red copper oxide (Pn-3m), Na incorporated on the Cu sublattice, charge state 0 by DFT (r2SCAN) -> q_Bader(O) averaged over 2 atoms 2.1 Å from the defect center -1.14 e, q_Bader(Cu) averaged over 8 atoms 3.1 Å from the defect center 0.54 e, q_Bader(Cu) averaged over 4 atoms 3.2 Å from the defect center 0.54 e, q_Bader(O) averaged over 5 atoms 3.5 Å from the defect center -1.11 e
aminated monoclinic HfO2(001) slab with 3.8 NH2 and 3.8 OH per nm², both in bridge sites, O atom (in C2H3O2; bonded to C; accepting an H bond from N) of reacted acetic acid (split into C2H3O2 (on Hf) and H (on N)), adsorbed at a surface density of 0.95 × 10¹⁴ per cm² by r2SCAN on r2SCAN+rVV10 geometries (remark: the surface is metastable, as it has a lower form; other products may be lower) -> ground-state q_Bader(O) -1.22 e, Bader charge on O in the core-hole state, including the charge of the hole -0.69 e, ΔN_Bader of the adsorbate (core-hole state minus ground state, overestimates charge transfer) 0.17